Crystal & Space group & System & Theory & Remark & Result \\
\hline
hexagonal molybdenum monocarbide (MoC) & P$\bar{6}$m2 & Al impurity, Δμ$_{i}$ ≤ 0 and vacancy E$_{f}$ ≥ 0 as the only bounds on the rich limits, no limits from other compounds & optB86b-vdW on r²SCAN geometries & the same calculation in r2SCAN missed its lab check; this route is in doubt & equilibrium activation energy Q for diffusion via C vacancies in the Mo-rich limit, measured from its lowest-energy site 5.62 eV; equilibrium activation energy for diffusion by the C vacancy mechanism, relative to its most stable site (C-rich limit) 6.97 eV \\
hexagonal tungsten carbide (WC) & P$\bar{6}$m2 & Ag impurity, Δμ$_{i}$ ≤ 0 and vacancy E$_{f}$ ≥ 0 as the only bounds on the rich limits, no limits from other compounds & RPBE on r²SCAN geometries & the same calculation in r2SCAN missed its lab check; this route is in doubt & equilibrium activation energy Q for diffusion via C vacancies in the W-rich limit, measured from its lowest-energy site 8.64 eV; equilibrium activation energy for diffusion by the C vacancy mechanism, relative to its most stable site (C-rich limit) 9.86 eV \\
cubic titanium carbide (TiC) & Fm$\bar{3}$m & Ag impurity, Δμ$_{i}$ ≤ 0 and vacancy E$_{f}$ ≥ 0 as the only bounds on the rich limits, no limits from other compounds & RPBE on r²SCAN geometries & the same calculation in r2SCAN missed its lab check & equilibrium activation energy Q for diffusion via C vacancies in the Ti-rich limit, measured from its lowest-energy site 2.69 eV; equilibrium activation energy for diffusion by the C vacancy mechanism, relative to its most stable site (C-rich limit) 3.19 eV \\